Computed values

Mg3HgO4 in P3m1 | PBEsol+D3(BJ) | formation energy -2.05 eV/atom
LaFe2SbAs in Cmcm, No. 63 | PET-OMat-S (machine-learned potential) | lowest optical phonon at the zone centre (negative if imaginary) 74.01 cm⁻¹
Rb2InScS4 in P-3m1, No. 164 | r2SCAN0 | volume 24.5 Å³/atom
VGaFe2 in P4/mmm, No. 123 | LAK (remark: doubtful: it includes the strain energy of another functional's geometry) | formation energy 0.21 eV/atom
SrAsH in P21/m, No. 11, -0.8% equibiaxial strain in (010) | rVV10+SOC | volume 22.3 Å³/atom
MoCuZn2 in P4/mmm, No. 123 | r2SCAN | volume 13.5 Å³/atom
VZr2S3Se3 in P3m1, No. 156 | r2SCAN+rVV10 | lowest optical phonon at the zone centre (negative if imaginary) -204.8 cm⁻¹
TiNbWAl9 in Fmm2 | HSEsol | calculated band gap 0.00 eV
Cd2ZnO3 in Cc, No. 9, external pressure of 5 GPa | PBEsol | volume 13.9 Å³/atom
Ga3AlN3Sb in Cm, No. 8 | r2SCAN | mean distance from the Ga site to its 3 nearest neighbours 2.051 Å
LiGeSb in P63mc, No. 186 | r2SCAN | formation energy -0.21 eV/atom
MgZn4Se3Te2 in R3m | PBEsol | hole mass (harmonic mean over directions) 0.306 m_e
Sc3S2 in R-3m, No. 166, [0001] axis strained uniaxially by +2.4% | PBEsol | density of states within about 0.2 eV of the Fermi level 0.958 states/eV per atom | Drude plasma energy (mean over directions) 2.451 eV | Drude plasma energy (in the basal plane) 2.214 eV | Drude plasma energy (along c) 2.865 eV | resistivity times mean free path, ρλ (mean over directions) 19.20 10⁻¹⁶ Ω m² | resistivity times mean free path, ρλ (in the basal plane) 22.02 10⁻¹⁶ Ω m²
TiVTaS6 in P3m1, No. 156, constrained to the TiSnTaS6 lattice | HSE06+D3(BJ) | density of states within about 0.2 eV of the Fermi level 0.273 states/eV per atom | spin polarisation near the Fermi level 31.05 % | largest spin moment on one atom 1.170 μB
Y2ScAu3O6 in C2/m | r2SCAN | mean distance from the Au site to its 2 nearest neighbours 2.026 Å
Sr8RuPt3 in Pm-3m, No. 221 | MACE-MPA-0 (machine-learned potential) | formation energy -0.39 eV/atom